Calculated properties

Crystal  Space group  Theory  net magnetization [μB/atom]
SrV2Al20  Fd-3m  r2SCAN meta-GGA  0.00
layered LiRhO2  R-3m  r2SCAN meta-GGA  0.00
ThNi2Al3  P6/mmm  r2SCAN meta-GGA  0.00
B1 C1 Re2 Sc1  Cmcm  r2SCAN meta-GGA  0.00